Relaxed structures from a DFT study of SiI3OCH(CH2N(CH3)2)(CH3) adsorbed on Ni/Si-terminated NiSi(010) (axes b < a < c)

They can include metastable forms and reference structures, such as a clean host or a free molecule. Learned potentials proposed many of the starting structures, and made any amorphous part.

A slab (C5H12I3NNi60OSi61), relaxed in rev-vdW-DF2 with the first 48 atoms held:
143
Lattice="15.2252 0 0 -4.7476 11.3801 0 0 0 25" pbc="T T F"
Ni 6.304 1.151 6
Ni 13.917 1.151 6
Ni 0.941 2.584 6
Ni 8.554 2.584 6
Si 3.21 2.788 6
Si 10.822 2.788 6
Si -1.292 3.429 6
Si 6.32 3.429 6
Ni 2.184 4.944 6
Ni 9.797 4.944 6
Ni 4.434 6.378 6
Ni 12.046 6.378 6
Si -0.91 6.582 6
Si 6.702 6.582 6
Si 2.2 7.222 6
Si 9.813 7.222 6
Ni -1.936 8.738 6
Ni 5.677 8.738 6
Ni 0.314 10.171 6
Ni 7.926 10.171 6
Si 2.582 10.375 6
Si 10.195 10.375 6
Si -1.92 11.015 6
Si 5.693 11.015 6
Si 4.785 0.365 7.682
Si 12.397 0.365 7.682
Si 0.283 1.005 7.682
Si 7.895 1.005 7.682
Ni 2.552 1.209 7.682
Ni 10.164 1.209 7.682
Ni 4.801 2.643 7.682
Ni 12.414 2.643 7.682
Si 0.665 4.158 7.682
Si 8.277 4.158 7.682
Si 3.775 4.798 7.682
Si 11.388 4.798 7.682
Ni -1.569 5.003 7.682
Ni 6.044 5.003 7.682
Ni 0.681 6.436 7.682
Ni 8.294 6.436 7.682
Si 4.157 7.952 7.682
Si 11.77 7.952 7.682
Si -0.345 8.592 7.682
Si 7.268 8.592 7.682
Ni 1.924 8.796 7.682
Ni 9.537 8.796 7.682
Ni -3.439 10.229 7.682
Ni 4.174 10.229 7.682
Si 3.091 2.893 9.216
Si 6.442 3.321 9.21
Si 6.584 6.695 9.214
Si 9.928 7.116 9.213
Si 10.063 10.484 9.212
Si -1.8 10.902 9.218
Ni 6.357 1.064 9.358
Ni 13.831 1.205 9.38
Ni 8.609 2.509 9.381
Ni 0.846 2.631 9.368
Si 10.88 2.706 9.429
Ni 9.847 4.854 9.356
Ni 2.1 4.99 9.407
Ni 12.101 6.297 9.409
Ni 4.345 6.43 9.392
Si -0.848 6.488 9.442
Si 2.122 7.271 9.43
Ni -1.868 8.638 9.41
Ni 5.599 8.785 9.373
Ni 0.371 10.095 9.385
Ni 7.817 10.213 9.383
Si 2.643 10.297 9.43
Si 5.603 11.067 9.431
Si -1.382 3.497 9.457
Ni 2.563 1.194 10.671
Ni 4.796 2.651 10.662
Ni 6.077 4.984 10.667
Ni 8.275 6.45 10.659
Ni 9.52 8.782 10.668
Ni -3.464 10.255 10.655
Si 4.72 0.408 10.918
Si 0.315 0.941 10.929
Si 8.23 4.19 10.933
Si 3.842 4.717 10.922
Si 11.668 8.004 10.91
Si 7.262 8.511 10.985
Si 12.484 0.34 11.188
Si 7.854 1.078 11.186
Si 0.706 4.11 11.194
Si 11.344 4.84 11.184
Si 4.33 7.969 11.226
Si -0.356 8.62 11.216
Ni 1.954 8.739 11.241
Ni 4.113 10.254 11.243
Ni 10.172 1.146 11.254
Ni 12.339 2.642 11.254
Ni -1.56 4.931 11.334
Ni 0.614 6.425 11.277
Ni 4.745 6.055 12.539
Si 2.548 6.863 12.533
Ni -2.273 8.986 12.502
Ni 14.139 0.838 12.643
Ni 5.964 1.406 12.563
Ni 1.218 2.267 12.556
Si 3.55 2.584 12.624
Ni 8.271 2.765 12.626
Si 6.148 3.732 12.614
Ni 2.401 4.634 12.589
Ni 9.47 5.214 12.56
Si 7.085 6.352 12.632
Ni 11.739 6.563 12.583
Si 9.619 7.555 12.634
Ni 8.212 9.863 12.561
Si 10.546 10.183 12.637
Ni 0.022 10.363 12.596
Si 6.002 10.693 12.64
Si -2.118 11.323 12.625
Si 10.491 3.045 12.699
Si -1.024 3.068 12.685
Si -1.254 6.825 12.747
Si 2.249 10.643 12.665
Ni 5.941 8.416 12.815
H 0.84 8.123 14.148
H 0.956 5.455 14.536
H -0.633 4.682 14.829
N -0.689 6.788 14.753
C 0.143 8.015 14.995
H -0.553 8.868 14.952
C 0.017 5.526 15.1
H 12.66 5.981 15.321
H -2.499 7.768 15.277
I 5.169 8.851 15.437
C -1.945 6.86 15.551
H 1.834 9.997 15.657
I 4.43 4.92 16.047
O 2.149 7.266 16.038
H 0.232 5.491 16.178
C 0.985 8.093 16.268
C 1.345 9.548 16.536
H -1.704 6.865 16.625
Si 3.675 7.183 16.608
H 0.432 10.124 16.748
H 0.457 7.67 17.142
H 2.014 9.636 17.402
I 3.73 7.573 19.055

A slab (C5H12I3NNi60OSi61), relaxed in rev-vdW-DF2 with the first 48 atoms held:
143
Lattice="15.2252 0 0 -4.7476 11.3801 0 0 0 25" pbc="T T F"
Ni 6.304 1.151 6
Ni 13.917 1.151 6
Ni 0.941 2.584 6
Ni 8.554 2.584 6
Si 3.21 2.788 6
Si 10.822 2.788 6
Si -1.292 3.429 6
Si 6.32 3.429 6
Ni 2.184 4.944 6
Ni 9.797 4.944 6
Ni 4.434 6.378 6
Ni 12.046 6.378 6
Si -0.91 6.582 6
Si 6.702 6.582 6
Si 2.2 7.222 6
Si 9.813 7.222 6
Ni -1.936 8.738 6
Ni 5.677 8.738 6
Ni 0.314 10.171 6
Ni 7.926 10.171 6
Si 2.582 10.375 6
Si 10.195 10.375 6
Si -1.92 11.015 6
Si 5.693 11.015 6
Si 4.785 0.365 7.682
Si 12.397 0.365 7.682
Si 0.283 1.005 7.682
Si 7.895 1.005 7.682
Ni 2.552 1.209 7.682
Ni 10.164 1.209 7.682
Ni 4.801 2.643 7.682
Ni 12.414 2.643 7.682
Si 0.665 4.158 7.682
Si 8.277 4.158 7.682
Si 3.775 4.798 7.682
Si 11.388 4.798 7.682
Ni -1.569 5.003 7.682
Ni 6.044 5.003 7.682
Ni 0.681 6.436 7.682
Ni 8.294 6.436 7.682
Si 4.157 7.952 7.682
Si 11.77 7.952 7.682
Si -0.345 8.592 7.682
Si 7.268 8.592 7.682
Ni 1.924 8.796 7.682
Ni 9.537 8.796 7.682
Ni -3.439 10.229 7.682
Ni 4.174 10.229 7.682
Si 3.081 2.905 9.207
Si 6.448 3.319 9.217
Si 6.58 6.681 9.223
Si 9.929 7.119 9.219
Si 10.082 10.481 9.216
Si -1.809 10.907 9.213
Ni 6.378 1.051 9.405
Ni 13.839 1.198 9.377
Ni 8.611 2.508 9.392
Ni 0.845 2.635 9.377
Si 10.883 2.711 9.433
Si -1.374 3.481 9.434
Ni 9.85 4.859 9.368
Ni 2.102 4.995 9.378
Ni 12.097 6.303 9.388
Ni 4.33 6.419 9.391
Si -0.856 6.499 9.427
Si 2.112 7.284 9.447
Ni -1.891 8.648 9.36
Ni 5.594 8.783 9.388
Ni 0.371 10.093 9.396
Ni 7.839 10.215 9.366
Si 2.652 10.281 9.447
Si 5.607 11.063 9.433
Ni 4.783 2.664 10.637
Ni 2.556 1.201 10.666
Ni 6.039 4.978 10.681
Ni 8.281 6.451 10.673
Ni 9.558 8.784 10.677
Ni -3.456 10.248 10.68
Si 4.696 0.414 10.898
Si 0.313 0.942 10.933
Si 8.208 4.204 10.926
Si 11.704 7.989 10.934
Si 7.321 8.528 10.925
Si 3.772 4.712 10.982
Si 12.493 0.344 11.179
Si 7.87 1.025 11.227
Ni 10.18 1.145 11.249
Si 0.781 4.137 11.213
Si 11.356 4.859 11.192
Ni 0.614 6.439 11.238
Si 4.253 7.935 11.191
Si -0.381 8.639 11.175
Ni 12.35 2.646 11.252
Ni -1.553 4.93 11.258
Ni 1.937 8.735 11.308
Ni 4.11 10.229 11.3
Ni 5.954 1.391 12.518
Ni -2.248 8.995 12.543
Ni 14.134 0.867 12.643
Ni 1.227 2.261 12.562
Si 3.58 2.552 12.606
Ni 8.275 2.762 12.596
Si 6.147 3.73 12.625
Ni 9.466 5.199 12.558
Ni 4.72 6.077 12.554
Si 7.055 6.398 12.639
Ni 11.751 6.563 12.621
Si 2.51 6.868 12.592
Si 9.62 7.543 12.637
Ni 5.917 8.448 12.624
Ni 8.227 9.86 12.558
Si 10.544 10.209 12.649
Ni -0.01 10.368 12.578
Si 6.032 10.693 12.626
Si -2.141 11.339 12.639
Si 10.493 3.048 12.68
Si -1.008 3.105 12.662
Si -1.25 6.827 12.666
Ni 2.421 4.615 12.789
Si 2.229 10.583 12.768
H 1.026 8.144 14.459
H 8.576 0.822 14.728
H 3.725 8.591 14.654
H 4.731 10.057 14.803
N 2.655 10.432 14.81
H 6.846 1.088 15.099
H 0.578 10.588 15.112
I 1.163 4.501 15.16
C 3.815 9.565 15.151
C 7.71 0.435 15.285
C 1.008 8.52 15.5
H -1.12 8.907 15.477
C 1.407 9.994 15.538
H -0.679 7.305 16.1
C -0.386 8.364 16.091
H 3.862 9.42 16.24
O 1.973 7.774 16.273
H 7.941 0.404 16.362
I 4.714 5.931 16.46
H 1.533 10.283 16.597
Si 2.274 6.221 16.659
H -0.415 8.748 17.122
I 1.522 5.824 18.975

A slab (C5H12I3NNi60OSi61), relaxed in rev-vdW-DF2 with the first 48 atoms held:
143
Lattice="15.2252 0 0 -4.7476 11.3801 0 0 0 25" pbc="T T F"
Ni 6.304 1.151 6
Ni 13.917 1.151 6
Ni 0.941 2.584 6
Ni 8.554 2.584 6
Si 3.21 2.788 6
Si 10.822 2.788 6
Si -1.292 3.429 6
Si 6.32 3.429 6
Ni 2.184 4.944 6
Ni 9.797 4.944 6
Ni 4.434 6.378 6
Ni 12.046 6.378 6
Si -0.91 6.582 6
Si 6.702 6.582 6
Si 2.2 7.222 6
Si 9.813 7.222 6
Ni -1.936 8.738 6
Ni 5.677 8.738 6
Ni 0.314 10.171 6
Ni 7.926 10.171 6
Si 2.582 10.375 6
Si 10.195 10.375 6
Si -1.92 11.015 6
Si 5.693 11.015 6
Si 4.785 0.365 7.682
Si 12.397 0.365 7.682
Si 0.283 1.005 7.682
Si 7.895 1.005 7.682
Ni 2.552 1.209 7.682
Ni 10.164 1.209 7.682
Ni 4.801 2.643 7.682
Ni 12.414 2.643 7.682
Si 0.665 4.158 7.682
Si 8.277 4.158 7.682
Si 3.775 4.798 7.682
Si 11.388 4.798 7.682
Ni -1.569 5.003 7.682
Ni 6.044 5.003 7.682
Ni 0.681 6.436 7.682
Ni 8.294 6.436 7.682
Si 4.157 7.952 7.682
Si 11.77 7.952 7.682
Si -0.345 8.592 7.682
Si 7.268 8.592 7.682
Ni 1.924 8.796 7.682
Ni 9.537 8.796 7.682
Ni -3.439 10.229 7.682
Ni 4.174 10.229 7.682
Si 3.1 2.897 9.214
Si 6.442 3.313 9.211
Si 6.563 6.696 9.194
Si 9.947 7.074 9.196
Si 10.073 10.503 9.193
Si -1.797 10.893 9.215
Ni 6.362 1.064 9.391
Ni 13.841 1.204 9.377
Ni 8.613 2.51 9.38
Ni 0.859 2.622 9.368
Si 10.892 2.719 9.415
Si -1.361 3.476 9.408
Ni 2.103 4.99 9.377
Ni 12.109 6.294 9.394
Ni 4.324 6.425 9.367
Si -0.843 6.495 9.428
Si 2.098 7.276 9.441
Ni -1.885 8.624 9.405
Ni 5.573 8.79 9.405
Ni 0.369 10.09 9.397
Ni 7.825 10.23 9.373
Si 2.641 10.302 9.433
Si 5.606 11.069 9.416
Ni 9.876 4.827 9.463
Ni 6.045 4.988 10.648
Ni 8.256 6.432 10.627
Ni 9.545 8.777 10.571
Ni -3.467 10.218 10.633
Ni 2.568 1.191 10.654
Ni 4.786 2.669 10.679
Si 4.711 0.412 10.934
Si 0.327 0.92 10.938
Si 3.8 4.741 10.937
Si 7.311 8.513 10.893
Si 8.166 4.152 10.973
Si 11.647 7.929 11.015
Si 12.507 0.371 11.191
Si 7.879 1.153 11.241
Ni 10.187 1.163 11.206
Ni 12.378 2.673 11.224
Si 0.797 4.122 11.199
Ni -1.487 4.905 11.227
Si 4.19 7.915 11.198
Si -0.379 8.659 11.216
Ni 0.594 6.438 11.271
Ni 1.919 8.72 11.277
Ni 4.081 10.242 11.264
Si 11.471 5.168 11.364
Si 10.457 3.15 12.437
Ni 9.46 5.253 12.486
Si 9.404 7.625 12.542
Ni -2.283 9.042 12.527
Ni 8.25 9.835 12.509
Si 5.994 10.672 12.546
Ni 5.962 1.431 12.567
Ni 1.261 2.243 12.561
Si -0.953 3.068 12.611
Si 6.073 3.781 12.618
Ni 4.712 6.069 12.558
Si 7.022 6.389 12.609
Si -1.418 6.844 12.579
Ni 5.891 8.446 12.591
Si 10.575 10.183 12.609
Ni -0.001 10.376 12.635
Si 2.216 10.655 12.638
Si -2.12 11.377 12.642
Ni 14.159 0.831 12.683
Si 3.575 2.609 12.664
Ni 2.422 4.645 12.669
Si 2.471 6.888 12.705
Ni 8.243 2.83 12.813
Ni 11.528 6.822 13.054
H 12.348 4.246 14.484
I 12.022 0.565 15.126
H 9.74 5.388 15.22
N 11.375 6.758 15.213
H 9.296 7.108 15.343
H 10.843 8.809 15.265
I 8.329 2.19 15.41
H -2.631 8.494 15.377
H -1.836 6.332 15.548
H -0.622 4.309 15.589
C 12.443 4.427 15.572
C 10.021 6.349 15.666
C 11.602 8.144 15.695
C 12.416 5.922 15.863
H 13.805 2.772 15.962
C -1.477 3.857 16.113
O 11.308 3.809 16.236
Si 10.688 2.313 16.38
H 9.995 6.265 16.769
H 11.534 8.178 16.8
H 12.337 6.045 16.964
H -1.386 4.07 17.189
I 10.495 1.829 18.794

A slab (C5H12I3NNi60OSi61), relaxed in rev-vdW-DF2 with the first 48 atoms held:
143
Lattice="15.2252 0 0 -4.7476 11.3801 0 0 0 25" pbc="T T F"
Ni 6.304 1.151 6
Ni 13.917 1.151 6
Ni 0.941 2.584 6
Ni 8.554 2.584 6
Si 3.21 2.788 6
Si 10.822 2.788 6
Si -1.292 3.429 6
Si 6.32 3.429 6
Ni 2.184 4.944 6
Ni 9.797 4.944 6
Ni 4.434 6.378 6
Ni 12.046 6.378 6
Si -0.91 6.582 6
Si 6.702 6.582 6
Si 2.2 7.222 6
Si 9.813 7.222 6
Ni -1.936 8.738 6
Ni 5.677 8.738 6
Ni 0.314 10.171 6
Ni 7.926 10.171 6
Si 2.582 10.375 6
Si 10.195 10.375 6
Si -1.92 11.015 6
Si 5.693 11.015 6
Si 4.785 0.365 7.682
Si 12.397 0.365 7.682
Si 0.283 1.005 7.682
Si 7.895 1.005 7.682
Ni 2.552 1.209 7.682
Ni 10.164 1.209 7.682
Ni 4.801 2.643 7.682
Ni 12.414 2.643 7.682
Si 0.665 4.158 7.682
Si 8.277 4.158 7.682
Si 3.775 4.798 7.682
Si 11.388 4.798 7.682
Ni -1.569 5.003 7.682
Ni 6.044 5.003 7.682
Ni 0.681 6.436 7.682
Ni 8.294 6.436 7.682
Si 4.157 7.952 7.682
Si 11.77 7.952 7.682
Si -0.345 8.592 7.682
Si 7.268 8.592 7.682
Ni 1.924 8.796 7.682
Ni 9.537 8.796 7.682
Ni -3.439 10.229 7.682
Ni 4.174 10.229 7.682
Si 3.097 2.892 9.22
Si 6.431 3.308 9.211
Si 6.566 6.695 9.198
Si 9.951 7.106 9.202
Si 10.082 10.489 9.219
Si -1.803 10.903 9.223
Ni 6.357 1.052 9.371
Ni 13.84 1.201 9.389
Ni 8.608 2.498 9.406
Ni 0.854 2.629 9.368
Si 10.883 2.709 9.431
Si -1.371 3.481 9.43
Ni 9.858 4.851 9.382
Ni 2.101 4.987 9.383
Ni 12.111 6.305 9.37
Ni 4.324 6.422 9.365
Si -0.844 6.5 9.435
Si 2.104 7.271 9.436
Ni -1.884 8.64 9.382
Ni 5.58 8.79 9.407
Ni 0.371 10.093 9.388
Ni 7.827 10.235 9.403
Si 5.596 11.07 9.437
Si 2.658 10.284 9.462
Ni 6.037 4.989 10.646
Ni 8.277 6.458 10.619
Ni 9.567 8.773 10.638
Ni 2.575 1.193 10.678
Ni 4.782 2.655 10.682
Ni -3.452 10.225 10.679
Si 4.721 0.395 10.94
Si 0.342 0.937 10.924
Si 8.175 4.217 10.893
Si 3.8 4.731 10.939
Si 7.322 8.517 10.903
Si 11.7 7.947 10.979
Si 12.438 0.352 11.218
Si 7.843 1.037 11.196
Ni 12.362 2.665 11.244
Si 0.748 4.126 11.199
Ni -1.539 4.942 11.245
Si 11.387 4.969 11.204
Si 4.202 7.916 11.195
Si -0.387 8.662 11.198
Ni 10.164 1.134 11.273
Ni 0.611 6.437 11.266
Ni 1.923 8.719 11.265
Ni 4.106 10.231 11.34
Si 10.431 3.11 12.497
Ni 9.418 5.238 12.508
Ni 4.727 6.071 12.549
Ni 8.218 9.845 12.511
Ni 14.138 0.871 12.602
Ni 5.972 1.41 12.564
Ni 1.23 2.268 12.564
Ni 8.227 2.788 12.573
Si 6.095 3.764 12.629
Ni 2.401 4.655 12.648
Si 7.048 6.394 12.597
Si 9.562 7.589 12.626
Ni 5.898 8.44 12.591
Ni -2.272 8.992 12.574
Si 10.535 10.209 12.634
Ni -0.006 10.358 12.642
Si -2.13 11.341 12.645
Si 3.553 2.61 12.651
Si -0.99 3.109 12.673
Si -1.257 6.856 12.681
Si 2.485 6.896 12.7
Si 2.21 10.608 12.698
Si 5.984 10.691 12.749
Ni 11.706 6.596 12.785
H 9.032 1.145 14.111
H 11.746 1.702 14.482
N 5.881 11.286 14.748
H 12.712 0.223 14.782
C 9.309 0.573 15.015
C 11.801 0.773 15.061
H 3.821 11.149 15.129
I 12.071 5.229 15.245
H 5.185 9.35 15.284
H 6.959 9.568 15.364
C 5.99 10.044 15.565
H 7.186 2.118 15.688
O 9.824 2.777 15.768
H 11.828 1.005 16.136
C 9.212 1.536 16.197
Si 10.164 4.186 16.518
I 8.238 5.72 16.456
C 7.751 1.752 16.561
H 5.912 10.297 16.635
H 7.301 0.807 16.898
H 9.771 1.169 17.078
H 7.657 2.487 17.372
I 10.838 3.682 18.848
